{"formula": "hydroxylated monoclinic ZrO2(-111), with 4.5 bridging OH per nm², carrying the product of O-H* + MoO2Cl2 → O-MoO2Cl* + HCl", "case": "reaction MoO2Cl* + H2 → MoHO2* + HCl, 1.33 nm² cell, gas at 10 Pa", "xc": "transition-state theory on ωB97M-V//r2SCAN+rVV10", "remark": "not checked against measurements; the precursor's own reaction is doubtful", "log10 of the site-normalized net reaction rate in s⁻¹ at 150 °C, with competing channels neglected": -16.8, "log10 of the site-normalized net reaction rate in s⁻¹ at 250 °C, with competing channels neglected": -13.1, "log10 of the site-normalized net reaction rate in s⁻¹ at 350 °C, with competing channels neglected": -10.5, "log10 of the site-normalized net reaction rate in s⁻¹ at 450 °C, with competing channels neglected": -8.7}
{"formula": "aqueous conversion of [Co(CH2N5)(H2O)5]⁺ (octahedral, quartet, ligand bound by 1 ring N) to [Co(CH2N5)(H2O)4]⁺ (trigonal bipyramidal, quartet, ligand bound by 1 ring N)", "case": "balanced by liquid water; ligand, in any protonation state: 5-aminotetrazolate", "xc": "LC-ωPBE-D3(BJ)/SMD//B3LYP-D4 with no outer waters", "remark": "not checked against measurements", "Gibbs energy change under standard-state conditions at 25 °C [kJ/mol]": 15.0}
{"formula": "H-covered Ru(0001) (θ = 1 ML, fcc sites)", "case": "F atom (in CHF2; bonded to C; one of 2 alike) of reacted CF2 (turned into CHF2 (with H from the slab, on Ru)), surface coverage 0.99 nm⁻²", "xc": "r2SCAN+rVV10", "remark": "other products may be lower", "bond distance R(F–C) [Å]": 1.36, "vertical offset Δz from the highest non-H atom of the pre-adsorption surface [Å]": 3.0}
{"formula": "dissociative ionization of gaseous LaF by electron impact to give La + F⁺ + 2 e⁻", "xc": "PBE0-D3(BJ)//ωB97X-D3(BJ)", "remark": "not checked against measurements; includes a large, rough spin-orbit shift; an atom's spin-orbit lowering may be too small", "thermochemical onset at 0 K [eV]": 23.94}
{"formula": "gas-phase reaction NbCl5 → NbCl4 + Cl", "xc": "ωB97M-V//PBE0-D3(BJ)", "remark": "not checked against measurements", "bond dissociation energy at 298 K (as an enthalpy) [kJ/mol]": 267.1, "Gibbs free energy of reaction at 298 K and 1 bar [kJ/mol]": 222, "Gibbs free energy of reaction at 500 K and 1 bar [kJ/mol]": 193, "Gibbs free energy of reaction at 700 K and 1 bar [kJ/mol]": 163}
{"formula": "tetragonal rutile tin dioxide", "case": "Ca on the Sn site, charge state -2, free-carrier scattering neglected, defect concentration 1 × 10²⁰ cm⁻³, directionally averaged", "xc": "r2SCAN + T-matrix and Boltzmann transport", "remark": "this method missed its lab check on dopants that give free carriers; the defect's scattering is probably a little low", "relative reduction in κph (300 K) [%]": 20, "excess thermal resistivity at 300 K [m K/kW]": 5.3}
{"formula": "one Zn atom on free-standing monolayer GaSe with one Se vacancy in the upper face", "case": "where it lands from below", "xc": "r2SCAN+rVV10", "Bader charge on the Zn atom [e]": 0.03, "Hirshfeld magnetic moment of Zn [μ_B]": 0.00, "net spin magnetization [μ_B]": 0, "nearest-neighbor Zn–Se distance [Å]": 3.68}
{"formula": "sublimation Ga2(OtBu)6(s) → Ga2(OtBu)6(g)", "case": "molecular crystal, space group P-1, 1 formula unit per primitive cell, hypothetical packing copied from the In analogue, an ordered model of a disordered crystal", "xc": "r2SCAN+rVV10//rev-vdW-DF2", "remark": "the same calculation in rev-vdW-DF2 missed its lab check on differences between like compounds", "static energy of sublimation ΔE_sub, phonons and molecular vibrations excluded [kJ/mol]": 145.5, "Δ_subH at 298 K [kJ/mol]": 142.1}
{"formula": "MoI3 adsorbed on Mo(111)", "xc": "r2SCAN+rVV10//rev-vdW-DF2", "remark": "the same calculation in rev-vdW-DF2 missed its lab check", "adsorption energy E_ads (negative = bound) [eV]": -8.81, "formation energy with Mo(s), HI(g) and H2(g) as reference states [eV]": -8.39}
{"formula": "reaction Ti(CH3CH(CH3)O)(CH3C(CH3)O)* → Ti(CH3CH(CH3)O)* + CH3C(CH3)O* on Si-terminated C54-TiSi2(111)", "xc": "rev-vdW-DF2", "remark": "this method missed its lab check; the barrier may be too low, as DFT didn't follow the whole path", "ETS − EIS, with the adsorbed reactant as initial state [eV]": 0.85}
{"formula": "an O vacancy near the interface of amorphous HfO2 on amorphous Al2O3", "case": "5.2 Å into the amorphous HfO2 from interface 2, at a site bonded to 4 Hf", "xc": "HSE06", "remark": "one site in one model; this method missed its lab check", "defect effective U parameter centered on charge state 0 [eV]": 1.12, "defect effective U parameter centered on charge state -1 [eV]": 0.31}
{"formula": "a-HfO2 (6.7 OH/nm²)", "case": "reaction [C6H5S]* + Hf(NMe2)4 → NMe2* + [C6H5S]Hf(NMe2)3 (Hf(NMe2)4 = tetrakis(dimethylamido)hafnium) at a full inhibitor layer of benzenethiol (bound by PhSH + OH* → C6H5S* + H2O; 4.2 per nm²), less one molecule per cell,, 10 Pa gas pressure, 1.19 nm² cell", "xc": "transition-state theory on ωB97M-V//r2SCAN+rVV10", "remark": "not checked against measurements; from a constrained structure, not a true saddle; one patch of a glass that a learned potential made; the true top may be higher; with estimated vibrations", "activation energy for reaction out of the adsorbed state from the Arrhenius equation at 250 °C [eV]": 0.16, "log10 of the rate constant from the adsorbed state in s⁻¹ at 250 °C": 7.6, "lg of the reactive collision probability at the surface at 250 °C": -2.3}
{"formula": "an adlayer of PF3 on Si-terminated IrSi(011) (axes b < a < c)", "case": "1.57 nm² cell", "xc": "rev-vdW-DF2", "remark": "not checked against measurements; the surface itself rearranges; at best metastable in rev-vdW-DF2; a forced packing, past saturation; lies above a mixture of thinner and denser layers in rev-vdW-DF2", "mean adsorption energy per adsorbate at 5.7 per nm² (negative values mean binding) [eV]": -0.80}
{"formula": "F impurity replacing O at the 180° DW on (010) in the polar o-phase (Pca2_1) of Hf0.5Zr0.5O2", "case": "no sign change of the tetragonal order parameter at the wall, polar sheets in register, layer-by-layer cation order along c, charge +1 defect at (x, y, z) = (0.25, 0.75, 0.25) of the nonpolar parent cell, 3-fold O site, one every 53 Å² of wall, O remains in its metal tetrahedron during wall migration", "xc": "HSE06 on r2SCAN+rVV10 geometries", "remark": "not checked against measurements; uncorrected for its images' field, which can attract the wall", "ΔE‡ of the domain-wall step through the defect, easier direction [eV]": 0.199, "ΔE‡ of the domain-wall step through the defect, harder direction [eV]": 0.212, "overall DW propagation barrier across the defect site (easier direction) [eV]": 0.213, "overall energy barrier for the domain wall to pass the defect, harder direction [eV]": 0.222}
{"formula": "rhodium metal", "sg": "Fm-3m", "case": "four-layer hexagonal inclusion on (111), two-interface total", "xc": "RPBE on r2SCAN geometries", "remark": "not checked against measurements", "fault energy per unit area [mJ/m²]": 401}
{"formula": "the gas-phase reaction [La(NMe2)3]2 → 2 La(NMe2)3", "xc": "a collision-limit estimate on ωB97M-V//PBE0-D3(BJ)", "remark": "not checked against measurements", "log₁₀ of the upper-bound high-pressure-limit rate coefficient in s⁻¹ at 200 °C": -3.2, "log₁₀ of the upper-bound high-pressure-limit rate coefficient in s⁻¹ at 300 °C": 0.8, "log₁₀ of the upper-bound high-pressure-limit rate coefficient in s⁻¹ at 400 °C": 3.6}